Calculated properties

r²SCAN predicts that MgRh2Ga (P4/mmm, tetragonal) has a ΔHf of -0.71 eV atom⁻¹. r²SCAN predicts that NaNiUSe3 (Cmcm, orthorhombic) has a ΔHf of -1.21 eV atom⁻¹. r²SCAN predicts that Ca2Ni3Ga9 (C2/c, monoclinic) has a ΔHf of -0.45 eV atom⁻¹. r²SCAN predicts that Gd2(CN2)NCl (Cmmm) has a ΔHf of -1.54 eV atom⁻¹. r²SCAN predicts that AgAl2O2(AsO4) (C2/c) has a ΔHf of -2.11 eV atom⁻¹. r²SCAN gives La2CoIn8 (P4/mmm, tetragonal) a ΔHf of -0.43 eV atom⁻¹. r²SCAN+rVV10 predicts that CsRb4CuO2Se (P4/mmm) has a ΔHf of -1.22 eV atom⁻¹. r²SCAN+rVV10 gives C7H7ClCuNO (P21/c, monoclinic) a ΔHf of -0.20 eV atom⁻¹. r²SCAN predicts that strontium niobium oxynitride (I4cm, tetragonal) has a ΔHf of -2.54 eV atom⁻¹. r²SCAN gives SrAuGa6 (P4/mmm, tetragonal) a ΔHf of -0.39 eV atom⁻¹. r²SCAN+U predicts that EuMo(PO4)2 (P-1, triclinic) has a ΔHf of -2.70 eV atom⁻¹. r²SCAN predicts that SrTiSi2O7 (C2, monoclinic) has a ΔHf of -3.17 eV atom⁻¹. r²SCAN predicts that CaLaMg2Ag4 (R-3m, rhombohedral) has a ΔHf of -0.23 eV atom⁻¹. r²SCAN predicts that ZnGa8 (I4/mmm, tetragonal) has a ΔHf of 0.13 eV atom⁻¹. r²SCAN predicts that natrotantite (Na2Ta4O11) has a ΔHf of -2.99 eV atom⁻¹. r²SCAN+rVV10 gives SrCaRhZn (R3m, rhombohedral) a ΔHf of -0.34 eV atom⁻¹. r²SCAN+rVV10 gives CsK2AgBr4 (Cmcm, orthorhombic) a ΔHf of -1.60 eV atom⁻¹. r²SCAN gives Sc3RuAl2 (P4/mmm) a ΔHf of -0.59 eV atom⁻¹. r²SCAN predicts that Mg3Rh4Ge (P4/mmm, tetragonal) has a ΔHf of -0.63 eV atom⁻¹. r²SCAN+rVV10 gives Cu(NH3)2Br (C2/c, monoclinic) a ΔHf of -0.44 eV atom⁻¹. r²SCAN gives Sr2PbGe2 (Cmmm, orthorhombic) a ΔHf of -0.64 eV atom⁻¹. r²SCAN gives CaOBr2 (Cm, monoclinic) a ΔHf of -1.71 eV atom⁻¹. r²SCAN predicts that Cu3RuO6 (R-3, rhombohedral) has a ΔHf of -0.76 eV atom⁻¹. r²SCAN gives CoNiZn4 (Cmmm, orthorhombic) a ΔHf of -0.06 eV atom⁻¹.